First-principles data

1. lithium chromium selenide (LiCrSe2), slab cut parallel to the (11-20) plane, slab thickness ca. 7 Å, Miller indices {110} in the underlying cubic lattice, Na substitution at the outermost Li positions: DFT-r2SCAN ionization energy 4.27 eV
2. intermetallic NiCu2Sn4(10-11) surface in R-3m, #166, d_slab = 10.8 Å: r2SCAN+rVV10 surface energy 0.94 J/m2
3. intermetallic Ag5In2Sn2(010) surface in P-1, #2, d_slab = 15.2 Å: DFT-r2SCAN theoretical band gap 0.00 eV
4. Ga1 In4 P3 Sb2 in F222, #22, selenium incorporated on the antimony sublattice (Se_Sb), 1 out of 6: mBEEF (remark: doubtful: it includes the strain energy of another functional's geometry) substitution energy -0.25 eV
5. SrNi2Si in Pmmn, (100) surface, 4.0 Å film: DFT-PBEsol surface energy 1.41 J/m2
6. As2 Ga1 In2 Sb1 in I-4m2, #119: MACE-MPA-0 (machine-learned potential) bulk modulus 49 GPa
7. AuN2Te in P-1: r2SCAN+D3(BJ) volume 25.7 Å³/atom
8. In5AlP5Sb in P3m1, neutral In-on-P antisite (site 2 of 5), 48-atom cell, from the pure elements: DFT-r2SCAN formation energy 2.77 eV
9. Ru3RhPt2 in P3m1: DFT-r2SCAN lattice constant a 2.718 Å, lattice constant c 13.30 Å, density 15.54 g/cm³, mean distance to the nearest neighbour 2.648 Å, shortest distance between two atoms 2.596 Å
10. chromium tetraphosphide, slab cut parallel to the (001) plane, thickness: approx. 11 Å: DFT-PBEsol work function 5.25 eV
11. O1 S1 Sb2 Se1 in C2/m, #12, two-dimensional (2D) nanosheet, layer number N = 1: HISS+SOC theoretical band gap 2.64 eV
12. TaNbAsP in Cc, Si substituting for As (site 1 of 2), 1 in 8: DFT-r2SCAN lattice constant a 9.608 Å, lattice constant b 9.607 Å, lattice constant c 6.232 Å, mean distance from the doped site to its 6 nearest neighbours 2.609 Å, change in volume per atom -0.311 %
13. Ge2 S3 Se5 Sn2 in Pm, #6, two-dimensional (2D) nanosheet, layer number N = 1: PBEsol+D3(BJ) (remark: doubtful: it includes the strain energy of another functional's geometry) formation energy -0.21 eV/atom
14. intermetallic HfAuCuZn in F-43m, #216: DFT-r2SCAN volume 16.0 Å³/atom
15. Al1 As4 B1 Ga2(11-20) surface in R3m, #160, d_slab = 3.9 Å: sX-LDA theoretical band gap 2.01 eV
16. magnesium zinc oxide (MgZn4O5) in Immm, #71: SevenNet-l3i5 (machine-learned potential) lowest optical phonon at the zone centre (negative if imaginary) 105.4 cm⁻¹